Computed values

Ca14Ac7P6NI28 in P3 (gap: HSE06, wavelength: 589, thickness: 500) was studied in r2SCAN with independent particles and HSE06's gap, at long wavelengths, where its independent-particle refractive index in the long-wavelength limit equals 2.10 and its zero-frequency birefringence at the independent-particle level equals 0.070.

scandium aluminate perovskite (gap: G0W0, wavelength: 193, thickness: 500) was studied in r2SCAN with independent particles and G0W0's gap, at long wavelengths, where its independent-particle refractive index in the long-wavelength limit equals 1.88 and its zero-frequency birefringence at the independent-particle level equals 0.041.

Within r2SCAN with independent particles and HSE06's gap, at long wavelengths, KTl3Cr2V2Cl10F2 in P1 (gap: HSE06, wavelength: 589, thickness: 500) is found to have an independent-particle refractive index in the long-wavelength limit of 1.83 and a zero-frequency birefringence at the independent-particle level of 0.067.

Within r2SCAN+rVV10 with independent particles and HSE06's gap, at long wavelengths, K5LiIn2NHS5 in P1 (gap: HSE06, wavelength: 589, thickness: 500) is found to have an independent-particle refractive index in the long-wavelength limit of 1.93 and a zero-frequency birefringence at the independent-particle level of 0.048.

Within r2SCAN+rVV10 with independent particles and HSE06's gap, at long wavelengths, KZnP in P63/mmc (gap: HSE06, wavelength: 589, thickness: 500) is found to have an independent-particle refractive index in the long-wavelength limit of 2.60 and a zero-frequency birefringence at the independent-particle level of 0.622.

ScIn7O12 in R-3 (gap: HSE06, wavelength: 589, thickness: 500) was studied in r2SCAN with independent particles and HSE06's gap, at long wavelengths, where its independent-particle refractive index in the long-wavelength limit equals 2.01 and its zero-frequency birefringence at the independent-particle level equals 0.047.

Within r2SCAN+rVV10 with independent particles and HSE06's gap, at long wavelengths, Rb2GdScO4 in P-31m (gap: HSE06, wavelength: 589, thickness: 500) is found to have an independent-particle refractive index in the long-wavelength limit of 1.88 and a zero-frequency birefringence at the independent-particle level of 0.070.